Simulation summary

harmonic transition-state theory on r²SCAN+rVV10//rev-vdW-DF2 predicts that the reaction Ru(dmpd)* + O* → Ru(CH3C(CH)CHC(CH2)CH3)* + OH* on Ru(0001) (dmpd: 2,4-dimethylpentadienyl) (remark: the same calculation in rev-vdW-DF2 missed its lab check on barriers) has a log10 k_fwd (s⁻¹ per site, unit coverages) at 200 °C of -7.5, a log10 k_fwd (s⁻¹ per site, unit coverages) at 300 °C of -3.8, a log10 k_fwd (s⁻¹ per site, unit coverages) at 400 °C of -1.1 and a log10 of the reverse rate constant in s⁻¹ at 300 °C, per site at unit coverages of -0.4. r²SCAN+rVV10 gives NH3 on a GaN(10-10) slab terminated by one NH2 per top Ga atom and one H per top N atom (coverage 1.01 × 10¹⁴ cm⁻², molecular state) a shortest H···acceptor distance in an N-H···N hydrogen bond from the adsorbate of 2.18 angstrom and a maximum change in N–H bond length upon adsorption of 0.010 angstrom. PBEsol predicts that Ca2Hg (space group Pnma) (r2SCAN structure, axes b < a < c) has a specific Sharvin conductance, (001) plane of 0.256 ×10¹⁵ S/m², a specific Sharvin conductance, (100) plane of 0.269 ×10¹⁵ S/m², a specific Sharvin conductance, (010) plane of 0.437 ×10¹⁵ S/m², a specific Sharvin conductance, (110) plane of 0.402 ×10¹⁵ S/m², a specific Sharvin conductance, (101) plane of 0.270 ×10¹⁵ S/m² and a specific Sharvin conductance, (011) plane of 0.412 ×10¹⁵ S/m². r2SCAN predicts that an O atom (bonded to 3 In and 1 Zn; 3.06 Å from the defect) at interstitial H (charge +1; as a hydroxyl; nearest metals Ga at 2.4 Å, In at 2.7 Å, Ga at 2.8 Å, In at 2.8 Å and In at 2.8 Å) in amorphous In-Ga-Zn oxide (In:Ga:Zn = 4:2:3) (remark: such values missed their lab check; a learned potential made the glass) has a ¹⁷O C_Q of 2.16 MHz and a quadrupolar asymmetry of 0.45. HSE06 + one-dimensional multiphonon theory gives a Te_O center in monoclinic hafnia (space group #14) (O site, CN = 3 (Hf), d_avg = 2.08 Å, M = 0 μB (q = +2), 1 μB (q = +1)) (remark: it has rearranged away from the named sites; one charge is never the lowest (negative U); from an extrapolated curve; other routes probably dominate; depends on where the coupling is taken; such values missed their lab check badly, and real capture can be far faster) a direct MPE electron capture cross section at room temperature (initial charge +2) of 2.3e-19 cm², a direct MPE electron capture cross section at 150 K (initial charge +2) of 1.3e-19 cm², a direct MPE electron capture cross section at 450 K (initial charge +2) of 3.4e-19 cm², a Cn (300 K, direct multiphonon capture, defect charge q = +2 before capture) of 2.1e-12 cm³/s and an Ea of the electron capture cross section around 300 K, defect initially in charge state +2 of 0.03 eV. ωB97M(2)//PBE0-D3(BJ) predicts that the gas-phase reaction Zr(MeCp)(OiPr)3 → Zr(MeCp)(OH)(OiPr)2 + propene (remark: not checked against measurements) has an enthalpy of activation at 298 K (one step) of 262.4 kJ mol⁻¹. transition-state theory on CCSD(T)//PBE0-D3(BJ) predicts that the gas-phase reaction WHCl4 → WCl3 + HCl (remark: not checked against measurements; a large T1 diagnostic; the program warned about an electronic state; the products need a change of spin) has a log10 k_uni (s⁻¹) in the high-pressure limit at 200 °C of -5.9, a log10 k_uni (s⁻¹) in the high-pressure limit at 300 °C of -2.4 and a log10 k_uni (s⁻¹) in the high-pressure limit at 400 °C of 0.1. ωB97M-V//ωB97X-D3(BJ) predicts that the gas-phase dissociative ionization e⁻ + triaz → CH3CHNNNCH(CH3)2⁺ + CH3 + 2 e⁻ (parent molecule: the neutral radical of the 1,3-diisopropyltriazenido ligand) (remark: not checked against measurements) has a minimum energy thermochemically required for the reaction at 0 K of 9.23 eV. RPBE//r²SCAN+rVV10 gives the ligand transfer F* + AlCl(CH3)2 → CH3* + AlFCl(CH3), which hands CH3 to a top Ga atom (originally bonded to 3 F and 2 O) on fluorinated β-Ga2O3(010), with 11.6 F per nm² (1.37 nm² cell) (remark: r2SCAN+rVV10 missed its lab check on barriers; a higher saddle may lie on the way; the saddle covers only a later part of the step; the saddle covers only part of the step; the saddle may be that of another motion; the surface is metastable, as it has a lower form) an Ea,rev (from the adsorbed products) of 0.24 eV. r²SCAN-D4/SMD//B3LYP-D4 with no outer waters gives the aqueous conversion of [Cu(NH3)(OH)(H2O)3]⁺ (square pyramidal, doublet) to [Cu(NH3)(OH)(H2O)2]⁺ (square planar, doublet) (equation balanced using liquid H2O) (remark: not checked against measurements) a standard ΔG at 25 °C of 2.9 kJ mol⁻¹. ωB97M-V//ωB97X-D3(BJ) gives the gas-phase reaction Al(CH3)3 + cyclo[OSiH2OSiH2] → Al(OSiH2OSiH2CH3)(CH3)2 (second reactant: a molecular model of a siloxane ring of two Si; surface modeled: silica) a κ_Eckart (highest TS, 100 °C) of 1, a κ_Eckart (highest TS, 200 °C) of 1, a κ_Eckart (highest TS, 300 °C) of 1 and a κ_Eckart (highest TS, 400 °C) of 1. r²SCAN ΔSCF gives an O atom (neighbours Ga at 1.93 Å (which has 4 O), Zn at 2.01 Å (4 O), Zn at 2.08 Å (4 O), In at 2.18 Å (5 O); 2.56 Å from the defect) at an O vacancy holding two H (charge 0; as two H on metals; the missing O was bonded to 3 In and 1 Ga; nearest metals Ga at 1.9 Å, In at 2.3 Å, In at 2.4 Å, In at 2.8 Å and In at 3.6 Å) in low-density amorphous structure of InGaZnO4 at 5.53 grams per cubic centimetre (remark: not checked against measurements; a learned potential made the glass; includes a lasting rearrangement of the glass) an O 1s BE shift vs. mean O BE of the defect-free film of -0.33 eV. HSE06 gives a C_O center in hexagonal lanthana (charge -1, spin 1/2, on the O site with 6 La at a mean 2.73 Å, about D3d symmetry, nucleus: O with 4 La at 2.35 to 2.39 Å, 3.2 Å from the atom with the most spin, mean of 6 alike) a ¹⁷O A_iso of -0.77 MHz, a ¹⁷O anisotropic HFCC A_aniso (A∥ = A_iso + 2A_aniso) of -0.96 MHz, a CQ(¹⁷O) of 0.13 MHz, a η_EFG of 0.60, a ∫(ρ↑ − ρ↓) dV over the atom's Voronoi cell of 0.009 electrons and a Np↑ − Np↓ in the atom's PAW sphere of 0.002 electrons. RPBE//rev-vdW-DF2 predicts that the reaction AlH2(Cp)* → AlH(Cp)* + H* on Al-terminated Al3Ti(110) (remark: this method puts whole depositions too far uphill) has a reaction energy for separately adsorbed reactants and products of 0.17 eV. r²SCAN-D4//ωB97X-D3(BJ) gives the gas-phase ion-pair formation e⁻ + Ta(OMe)2 → Ta(OMe)⁺ + OCH3⁻ + e⁻ (remark: not checked against measurements; a ground state's spin is unsure) a minimum energy thermochemically required for the reaction at 0 K of 10.37 eV. CCSD(T)//PBE0-D3(BJ) predicts that the gas-phase reaction BCl2(NHEt) → BHCl2 + HN=CHMe (remark: not checked against measurements) has an enthalpy of activation at 298 K (one step) of 246.6 kJ mol⁻¹. HSE06 predicts that a Ba_Si center in β-silicon nitride (space group #176) has a zero-phonon energy for electron capture at a centre of charge -1 of 3.54 eV, a relaxation energy for electron capture in charge state -1 of 0.95 eV, a mean phonon energy ħω for electron capture at q = -1 of 99 meV, a lower bound to the Huang-Rhys S factor for electron capture at a centre in charge state -1 of 9.7, a classical barrier for nonradiative electron capture in the -1 charge state of 1.75 eV and an emission peak energy for radiative electron capture in charge state -1 of 2.59 eV. r²SCAN+rVV10 predicts that H2O adsorbed on a full inhibitor layer of butanethiol (bound by BuSH + OH* → C4H9S* + H2O; 3.1 per nm²) on amorphous Ta2O5 with 4.7 OH per nm² (1.27 nm² cell) (remark: one patch of a glass that a learned potential made; the slab has a lower form) has an adsorption-induced dipole moment per cell, positive if its positive end points away from the surface of -0.04 e Å, an adsorption-energy ZPE correction of 0.09 eV and a harmonic adsorption entropy at 250 °C and 1 bar of -157 J/(mol K). r2SCAN predicts that Mg on Ti's site in amorphous Ti42C17N41 (mean over sites) (remark: not checked against measurements; a learned potential made the glass; sites were chosen for an easy hop of the host's atom) has an energy barrier for hopping into an adjacent Ti vacancy of 0.49 eV. rev-vdW-DF2 gives the bond-breaking step that turns adsorbed CH2CHC into adsorbed CHCHC plus hydrogen adatom on Co/Si-terminated CoSi(100) (remark: this method missed its lab check; the saddle is mainly another motion than the bond's breaking) a reaction barrier measured from the adsorbed reactant of 0.89 eV. r²SCAN+rVV10 predicts that a free-standing (110) film of 10 cation layers cut from zinc blende (F-43m) ZnO (indexed on a 4.5 × 4.5 × 4.5 Å cell, bare) (remark: not checked against measurements) has a mean cation–O bond length for 3-coordinate O at the surface of 1.89 angstrom and an average Bader charge on surface O atoms bonded to 3 cations of -1.21 e. r²SCAN+rVV10 predicts that HfO2, tetragonal, S.G. P42/nmc, 6.25% of cation sites occupied by Si (in-plane cell vectors of the polar phase's (001) plane scaled by -1% biaxial strain, own orientation of lowest energy, one special quasi-random Hf30Si2O64 cell) (remark: the tetragonal cell is distorted, and is tetragonal only on average) has an ECN of Si of 4.0, an average length of bonds to Si of 1.663 angstrom, an ECN of Hf of 6.4, an average length of bonds to Hf of 2.113 angstrom, an ECN of O of 3.0 and an average length of bonds to O of 2.058 angstrom. HSE06 gives Gd-doped wurtzite GaN with Gd on 16.7% of cation sites (zero external stress, random alloy modelled by one Ga40Gd8N48 SQS) (remark: not checked against measurements) a thickness-mode electromechanical coupling coefficient kt² of 4.3 %. ωB97X-D3(BJ) gives gaseous SiHI⁻ (doublet, anion of: iodosilylene) a Hirshfeld charge of the silicon atom of -0.41 e, a Hirshfeld charge of the hydrogen atom of -0.16 e, a Hirshfeld charge of the iodine atom of -0.42 e, an unpaired spin population on silicon from Hirshfeld analysis of 0.87, an unpaired spin population on hydrogen from Hirshfeld analysis of 0.04 and an unpaired spin population on iodine from Hirshfeld analysis of 0.09. ωB97M-V//r²SCAN+rVV10 predicts that AlMe2Cl adsorbed on hydroxylated monoclinic ZrO2(-111), with 4.5 bridging OH per nm² (coverage 0.75 × 10¹⁴ cm⁻², molecular state) (remark: not checked against measurements; partly dissociated, with a bond stretched by over 18%; counts from the monomer, though the vapour can be largely dimers; a bond of the surface opens) has an electronic adsorption energy ΔE_ads, exothermic negative of -2.93 eV. r²SCAN+rVV10 gives an R-type WSe2 homobilayer switching from AbA BcB to AbA CaC stacking by interlayer sliding (ε_biaxial = +2%, registry given bottom first, anions in caps) (remark: not checked against measurements) an in-plane lattice constant held at that of the equally strained single layer of 3.369 angstrom, a change in the electrostatic potential jump, upper minus lower vacuum of 107.9 mV, a half the magnitude of the change in 2D out-of-plane polarization on switching of 0.478 pC/m, a binding energy between the layers of 20.78 meV Å⁻², a sliding activation barrier Ea of 15.73 meV per unit cell and an E_barrier/A for interlayer sliding of 1.600 meV Å⁻². RPBE gives a single Ru adatom on Ta(110) with Zr in a quarter of its top layer (remark: not checked against measurements; the added element's arrangement is assumed) an activation energy for adatom hopping along the easiest direction of 1.278 eV. r²SCAN+rVV10 gives antipolar orthorhombic (Pbca) ZrO2 with Y on 18.8% of the cation sites and compensating vacancies on 4.69% of the O sites (stress-free, one quasi-random Zr26Y6O61 cell) (remark: not checked against measurements; the polar phase is strongly distorted; a more distorted form of the stress-free polar phase is lower; the antipolar phase is strongly distorted; a more distorted form of the stress-free antipolar phase is lower) a ΔE relative to the polar Pca2_1 phase of -10.4 meV per formula unit. ωB97M-V/C-PCM//B3LYP-D4 predicts that the aqueous cleavage of the Si-Si bond of SiH2(OH)-Si(SiH3)2GeH3 (a cluster model of SiGe) by HF2⁻ (3 further explicit waters, etchant at 1 mol/L, associative path) (remark: this method missed its lab check; the change with temperature is unreliable; rough, as its top isn't a saddle) has a log₁₀(k_TST/s⁻¹) per bond (80 °C, [etchant] = 1 M) of -2.1. binary-encounter-Bethe (BEB) theory on Hartree-Fock orbitals with an ωB97M-V threshold gives gaseous InF (name: indium monofluoride) (remark: not checked against measurements) an electron collisional ionisation rate coefficient in a Maxwellian plasma with kT_e = 2 eV of 1.4e-16 m³/s, an electron collisional ionisation rate coefficient in a Maxwellian plasma with kT_e = 3 eV of 1e-15 m³/s, an electron collisional ionisation rate coefficient in a Maxwellian plasma with kT_e = 5 eV of 6.2e-15 m³/s and an electron collisional ionisation rate coefficient in a Maxwellian plasma with kT_e = 10 eV of 3.1e-14 m³/s. RPBE gives Cl substituting for Co at the coincidence interface of Si-terminated CoSi2(111) with N-terminated wurtzite AlN(000-1) (one impurity atom per 1.10 nm², near-coincidence match of 9:13 surface cells, in-plane rotation 13.9°, misfit accommodated by straining AlN 0.7% and 0.7%) (remark: not checked against measurements; an idealized interface, with no sites tried inside the AlN) an impurity segregation energy at the most favourable site with respect to a substitutional lattice site in bulk CoSi2 (negative = exothermic) of -1.78 eV. HSE06 on r²SCAN geometries predicts that an extra Na atom in amorphous LaAlO3 (charge +1, mean over cells) (remark: not checked against measurements; a learned potential made the glass) has a migration energy barrier to a distance of 10 Å, referenced to the lowest site of 1.90 eV.